First-principles data

Within HSE06, substitutional As on the B site (As_B) in freestanding monolayer h-BN is found to have an equilibrium charge state at midgap of 0.00 e and an only stable charge state of 0.00 e. substitutional Y on the S site in freestanding 2H-WS2 monolayer was studied in HSE06, where its equilibrium charge state at midgap equals 0.00 e, its most positive thermodynamically stable charge equals 1 e and its lowest thermodynamically stable charge state equals -1 e. Within r2SCAN+rVV10, Na_In in free-standing monolayer InSe (remark: a further charge may be stable) is found to have an equilibrium charge state at midgap of 0.00 e. Within r2SCAN+rVV10, the V-for-Mo substitution in freestanding monolayer 2H-MoSe2 is found to have an equilibrium charge state at midgap of -1 e. Within r2SCAN+rVV10, intralayer O interstitial in free-standing monolayer 2H-WSe2 is found to have an equilibrium charge state at midgap of 0.00 e. substitutional Pd on the Mo site in freestanding 2H-MoS2 monolayer was studied in dielectric-dependent range-separated hybrid r2SCAN, where its equilibrium charge state at midgap equals 0.00 e, its most positive thermodynamically stable charge equals 1 e and its lowest thermodynamically stable charge state equals -1 e. a single Hf atom adsorbed on a suspended 2H-MoTe2 monolayer was studied in r2SCAN+rVV10, where its equilibrium charge state at midgap equals 1 e. N substituting for Se in free-standing monolayer 1T-PtSe2 was studied in r2SCAN+rVV10, where its equilibrium charge state at midgap equals 0.00 e. Within dielectric-dependent range-separated hybrid r2SCAN, Mg_Si in free-standing monolayer MoSi2N4 is found to have an equilibrium charge state at midgap of -1 e, a most positive thermodynamically stable charge of 0.00 e and a lowest thermodynamically stable charge state of -2 e. Within dielectric-dependent range-separated hybrid r2SCAN, In_Bi in free-standing monolayer BiOCl is found to have an equilibrium charge state at midgap of 0.00 e, a most positive thermodynamically stable charge of 2 e and a lowest thermodynamically stable charge state of -2 e. Within dielectric-dependent range-separated hybrid r2SCAN, substitutional O on the Te site in freestanding 2H-WTe2 monolayer (remark: a charge is only barely stable) is found to have an equilibrium charge state at midgap of 0.00 e, a most positive thermodynamically stable charge of 0.00 e and a lowest thermodynamically stable charge state of -1 e. a missing Se atom in free-standing puckered monolayer SnSe was studied in HSE06, where its equilibrium charge state at midgap equals 0.00 e, its most positive thermodynamically stable charge equals 2 e and its lowest thermodynamically stable charge state equals -2 e. Within HSE06, Mo_S point defect in 1L Janus MoSSe (2H), free-standing is found to have an equilibrium charge state at midgap of 0.00 e, a most positive thermodynamically stable charge of 1 e and a lowest thermodynamically stable charge state of -1 e. an adatom of H on the S face on free-standing monolayer WSSe (Janus 2H) was studied in dielectric-dependent range-separated hybrid r2SCAN, where its equilibrium charge state at midgap equals 1 e, its most positive thermodynamically stable charge equals 1 e and its lowest thermodynamically stable charge state equals -1 e. Within HSE06, C_S in free-standing monolayer GaS is found to have an equilibrium charge state at midgap of 0.00 e, a most positive thermodynamically stable charge of 1 e and a lowest thermodynamically stable charge state of -1 e. Within dielectric-dependent range-separated hybrid r2SCAN, Cl substituting for S in freestanding pentagonal-structured monolayer PdS2 is found to have an equilibrium charge state at midgap of 0.00 e, a most positive thermodynamically stable charge of 1 e and a lowest thermodynamically stable charge state of -1 e. Cu on Sn's site in free-standing monolayer 1T-SnS2 was studied in r2SCAN+rVV10 (remark: a further charge may be stable), where its equilibrium charge state at midgap equals 0.00 e. a cross-layer V_Se–V_Se divacancy in free-standing monolayer 1T-ZrSe2 was studied in rev-vdW-DF2 (remark: a further charge may be stable), where its equilibrium charge state at midgap equals 1 e. Si_Ga in free-standing monolayer GaSe was studied in r2SCAN+rVV10, where its equilibrium charge state at midgap equals 1 e. an adsorbed O atom on an isolated single layer of 2D antimony in the buckled honeycomb phase was studied in HSE06, where its equilibrium charge state at midgap equals 0.00 e and its only stable charge state equals 0.00 e. Within dielectric-dependent range-separated hybrid r2SCAN, a vacancy of As in free-standing monolayer arsenene (buckled honeycomb) is found to have an equilibrium charge state at midgap of 0.00 e, a most positive thermodynamically stable charge of 1 e and a lowest thermodynamically stable charge state of -1 e. Sn on S's site in free-standing monolayer SnS (puckered) was studied in HSE06 (remark: a further charge may be stable), where its equilibrium charge state at midgap equals 0.00 e, its most positive thermodynamically stable charge equals 2 e and its lowest thermodynamically stable charge state equals -2 e. Within rev-vdW-DF2, O substituting for S in free-standing monolayer 1T-PtS2 is found to have an equilibrium charge state at midgap of 0.00 e. Within dielectric-dependent range-separated hybrid r2SCAN, O_S in free-standing puckered monolayer GeS is found to have an equilibrium charge state at midgap of 0.00 e, a most positive thermodynamically stable charge of 0.00 e and a lowest thermodynamically stable charge state of -2 e. Within rev-vdW-DF2, Al adsorbed on free-standing monolayer 1T-ZrS2 (remark: a further charge may be stable) is found to have an equilibrium charge state at midgap of 1 e.